First-principles data

Q: What does ωB97M-V//r2SCAN+rVV10 give for the reaction O-H* + AlMe3 → O-AlMe2* + CH4 (AlMe3 = trimethylaluminium) on methylated amorphous SiO2 (a model of SiOCH), with 2.8 Si-CH3 and 1.4 OH per nm² (1.45 nm² cell) (remark: r2SCAN+rVV10 missed its lab check on barriers; one patch of a glass that a learned potential made; the slab may have a lower form)?
A: The surface reaction barrier starting from the adsorbed state is 0.53 eV and the ΔETS (vs. separated reactants) is -0.48 eV.

Q: What does HSE06-D3(BJ)//r2SCAN+rVV10 with a ωB97M-V cluster correction give for the etch step (*Si)2(*SiH)Si(NH2) + H2O(g) → (*Si)2(*SiH)Si(OH) + NH3(g) (H2O replacing NH2) on dimerized Si(100)-(2×1) with one NH2 at the same end of every dimer in the row and one H at the opposite end (1.18 nm² cell) (remark: r2SCAN+rVV10 missed its lab check on barriers)?
A: The E_act (adsorbed reactants → TS) is 0.86 eV, the transition state energy ETS referenced to the free reactants is 0.36 eV and the energy barrier for the back reaction from the adsorbed product complex is 0.97 eV.

Q: What does HSE06-D3(BJ)//r2SCAN+rVV10 give for the reaction N-H* + MoF6 → N-MoF5* + HF at a full inhibitor layer of acetic acid (bound by AcOH + NH2* → C2H3O2* + NH3; 4.3 per nm²) on a-Si3N4 with an areal density of 4.3 per nm² for NH2 and 4.3 per nm² for NH (1.16 nm² cell) (remark: not checked against measurements; its edge-sharing tetrahedra may be unusually reactive; its electronic state is in doubt; one patch of a glass that a learned potential made; the slab has a lower form)?
A: The surface reaction barrier starting from the adsorbed state is 0.99 eV.

Task: estimate the r2SCAN+rVV10 result for the etch step H(g) → H (on its neighbour Si), with the surface's Ge-Si parted (the first reaction of H• near the Ge-Si back bond of (*Si)2(*SiH)GeH) on Si0.5Ge0.5(100)-(2×1), with one H on each dimer atom (at a site where one Si atom starts bonded to Si at 2.35, Ge at 2.38, Ge at 2.40, Ge at 2.41 Å, 1.22 nm² cell) (remark: this method missed its lab check on barriers; another bond may react more easily; no saddle was found; one random arrangement of the alloy; semilocal DFT tends to lower or remove radicals' barriers).
Answer: activation energy from the initial state 0.00 eV